Simulation summary

DFT (PBEsol) run on RbPbI2Br [P4/mmm, #123], external pressure of 1.5 GPa (remark: doubtful) finished: enthalpy difference with respect to the Pmmm structure = 22.57 meV atom⁻¹